First-principles data

Formula; Space group; Theory; Conduction-band effective mass [m₀]
Cr2VI6; C2/m; r2SCAN+U+rVV10; 1.40
C10H9ClO3; P-1; r2SCAN+rVV10; 4.70
Al2SbSe4; P4/nnc; r2SCAN+rVV10; 1.40
Ca2V3O8; C2/m; r2SCAN+U; 2.30